According to G0W0+BSE, GeH₄ [#15] has a binding energy of the lowest direct exciton of 0.581 eV and a refractive index at 589 nm with excitons of 2.189.

According to r2SCAN, TiSn₂O₆ [#162] has a calculated smallest direct gap of 2.989 eV.

At the r2SCAN level, WCo2 [C2/m] (at 12 GPa) shows a volume of 11 Å³/atom.

According to MACE-MPA-0 (machine-learned potential), WIr2Co [P4/mmm] has a formation energy of -0.2 eV/atom.

According to r2SCAN, RuW₃Ni₂Ag₂Al₈ [#69] has a bulk modulus of 166 GPa.

At the PBEsol level, La₅Zn₂Sn [#140] shows an elastic constant C33 of 66.13 GPa, an elastic constant C44 of 15.93 GPa, a Poisson's ratio (Hill average) of 0.331, a longitudinal speed of sound in a polycrystal of 3.166 km/s, a transverse speed of sound in a polycrystal of 1.593 km/s and an elastic Debye temperature of 173.1 K.

According to PBEsol, W₃Au [#223] (-0.8% strain applied along the [111] axis) has a volume of 16 Å³/atom.

According to LDA, CaMgCoGa₂ [#123] (remark: doubtful: the smearing may have much effect on the result) has a largest spin moment on one atom of 0.000 μB.

According to r2SCAN, Ni₂PdAl [#123] (remark: without LO-TO splitting) has a highest zone-center phonon of 308 cm-1.

At the r2SCAN level, V₂WSi₆ [#21] shows a longest distance from W to its first shell of neighbours of 2.658 Å.

At the PBEsol level, InAl₃N₃Sb [#8] shows a density of states within about 0.2 eV of the Fermi level of 0.258 states/eV per atom.

According to PBEsol, NdMgPO [R-3m] (+1.6% biaxial strain in the (11-20) plane, other dimensions held) has a largest spin moment on one atom of 2.855 μB, an energy relative to the unstrained cell of 5.021 meV/atom and a mean in-plane stress, positive in tension of 2.838 GPa.

At the PBEsol level, FeCo₂Te₄ [#12] shows a mean distance from the Co site to its 7 nearest neighbours of 2.571 Å.

At the SCAN level, TaC₂ [#191] shows a density of states within about 0.2 eV of the Fermi level of 0.428 states/eV per atom and a mean Fermi velocity of 8.134 10⁵ m/s.

According to PET-OMat-S (machine-learned potential), PdNi₆Cu₂In₃ [#156] has an elastic constant C11 of 228.1 GPa, an elastic constant C12 of 119.9 GPa, an elastic constant C13 of 86.73 GPa, an elastic constant C33 of 215.4 GPa and an elastic constant C44 of 20.09 GPa.

At the evGW0@r²SCAN level, MgHg3S4 [C2/m] shows a calculated smallest direct gap of 1.922 eV.